formula  space group  system  lab value  method  computed electronic band gap [eV]
trigonal In₆SbAs₂P₃  No. 157  (10-10) surface plane, 19.5 Å thick  -  DFT-PBE  0.4
orthorhombic SnTiO₄  No. 65  -  -  DFT-PBE  1.6
rhombohedral HgCdSTe  No. 160  (11-20) surface plane, 4.4 Å thick  -  hybrid DFT (HSE06)  2.4
δ-WN  No. 187  -  -  SCAN  0.0
rock-salt RbF  -  -  band gap 10.3 eV (rock salt, mostly low-temperature values)  DFT-PBEsol  5.6
monoclinic Sb₄SSe₂Te₃  No. 8  ultrathin sheet, 3-layer slab  -  PBE+D3(BJ)  0.0
monoclinic Hf₄TeS₃O₂₀  No. 6  -  -  DFT-PBE  1.7
orthorhombic InNi₂Sb  No. 31  (100) surface plane, 5.8 Å thick  -  DFT-PBE  0.0
gamma-AlLiO₂  -  (001) surface plane, 14.1 Å thick  -  hybrid DFT (HSE06)  5.5
fcc Pb  -  (001) surface plane, 9.8 Å thick  bulk Pb (Fm-3m): band gap 0 eV (a metal, no gap)  DFT-PBEsol  0.0
monoclinic GaInSSe  No. 8  -  -  PBE0@PBE  2.1
rhombohedral Sn₃SeS₅  No. 146  -  -  DFT (LDA)  0.8